Formula, Space group, Method, Result
ZrTi4Pd5, P4/mmm, r2SCAN, PDOS(EF) of zirconium 4d orbitals per eV per atom of Zr 0.91; PDOS(EF) of titanium 3d orbitals per eV per atom of Ti 1.22; PDOS(EF) of palladium 4d orbitals per eV per atom of Pd 0.28
Y2PdAu, P21/m, r2SCAN, PDOS(EF) of yttrium 4d orbitals per eV per atom of Y 0.74; PDOS(EF) of palladium 4d orbitals per eV per atom of Pd 0.082; PDOS(EF) of gold 5d orbitals per eV per atom of Au 0.042
Sn₃SbAs₄, #65, r2SCAN, PDOS(EF) of tin 5s orbitals per eV per atom of Sn 0.14; PDOS(EF) of tin 5p orbitals per eV per atom of Sn 0.21; PDOS(EF) of antimony 5s orbitals per eV per atom of Sb 0.11; PDOS(EF) of antimony 5p orbitals per eV per atom of Sb 0.29; PDOS(EF) of arsenic 4s orbitals per eV per atom of As 0.027; PDOS(EF) of arsenic 4p orbitals per eV per atom of As 0.34
Cu₂GeS₃, #157, r2SCAN, PDOS(EF) of copper 3d orbitals per eV per atom of Cu 0.24; PDOS(EF) of germanium 4s orbitals per eV per atom of Ge 0.22; PDOS(EF) of germanium 4p orbitals per eV per atom of Ge 0.14; PDOS(EF) of sulfur 3p orbitals per eV per atom of S 0.29
RaSrN₄, #5, r2SCAN, PDOS(EF) of radium 6d orbitals per eV per atom of Ra 0.079; PDOS(EF) of strontium 4d orbitals per eV per atom of Sr 0.059; PDOS(EF) of nitrogen 2p orbitals per eV per atom of N 0.32
CaNi₂Zn₃, #191, r2SCAN, PDOS(EF) of calcium 3d orbitals per eV per atom of Ca 0.44; PDOS(EF) of nickel 3d orbitals per eV per atom of Ni 0.48; PDOS(EF) of zinc 3d orbitals per eV per atom of Zn 0.011
BaSrAgAu, #216, r2SCAN, PDOS(EF) of barium 5d orbitals per eV per atom of Ba 1.27; PDOS(EF) of strontium 4d orbitals per eV per atom of Sr 0.72; PDOS(EF) of silver 4d orbitals per eV per atom of Ag 0.035; PDOS(EF) of gold 5d orbitals per eV per atom of Au 0.051
Ba₃MgSn₂O₉, #164, r2SCAN, PDOS(EF) of barium 5d orbitals per eV per atom of Ba 0.048; PDOS(EF) of tin 5s orbitals per eV per atom of Sn 0.001; PDOS(EF) of tin 5p orbitals per eV per atom of Sn 0.012; PDOS(EF) of oxygen 2p orbitals per eV per atom of O 0.74
SrMgIrO₆, #149, r2SCAN, PDOS(EF) of strontium 4d orbitals per eV per atom of Sr 0.074; PDOS(EF) of iridium 5d orbitals per eV per atom of Ir 0.95; PDOS(EF) of oxygen 2p orbitals per eV per atom of O 0.27
LaCoPd₂Ga₄, #166, r2SCAN, PDOS(EF) of lanthanum 5d orbitals per eV per atom of La 0.68; PDOS(EF) of lanthanum 4f orbitals per eV per atom of La 0.11; PDOS(EF) of cobalt 3d orbitals per eV per atom of Co 0.67; PDOS(EF) of palladium 4d orbitals per eV per atom of Pd 0.19; PDOS(EF) of gallium 4s orbitals per eV per atom of Ga 0.032; PDOS(EF) of gallium 4p orbitals per eV per atom of Ga 0.27
Ta₃Cu, #65, r2SCAN, PDOS(EF) of tantalum 5d orbitals per eV per atom of Ta 0.87; PDOS(EF) of copper 3d orbitals per eV per atom of Cu 0.13
Mg2PdSi, P63/mmc, r2SCAN, PDOS(EF) of palladium 4d orbitals per eV per atom of Pd 0.17; PDOS(EF) of silicon 3p orbitals per eV per atom of Si 0.53